- ScPb2TaS6 (No. 225): PET-OMAD-S (machine-learned potential) energy of formation -0.8 eV per atom
- Zn2SSe (P-4m2), at 3 GPa: DFT-PBEsol calculated band gap 1.7 eV
- ordered Ba0.5Sr0.5Si2 (No. 10): DFT-PBE density of states within about 0.2 eV of the Fermi level 0.273 states/eV per atom
- Hg4BeSeTe4 (No. 160): r²SCAN+D3(BJ) volume 31 Å³ per atom
- ScV3As5 (No. 189), pressure: 6 GPa: DFT-PBEsol lattice constant a 7.791 Å, lattice constant c 3.610 Å, density 5.010 g/cm³, mean distance to the nearest neighbour 2.331 Å, shortest distance from Sc to its first shell of neighbours 2.604 Å, longest distance from Sc to its first shell of neighbours 2.604 Å
- Ti2TaWCo8 (No. 160): SevenNet-0 (machine-learned potential) bulk modulus 212 GPa
- Ga3As2Sb (I-4m2): SevenNet-0 (machine-learned potential) volume 26 Å³ per atom
- InAl2N3 (No. 156), biaxially strained by -4.5% in the (0001) plane, cell otherwise fixed: DFT-PBEsol mean distance to the nearest neighbour 1.879 Å, shortest distance from In to its first shell of neighbours 2.041 Å, longest distance from In to its first shell of neighbours 2.116 Å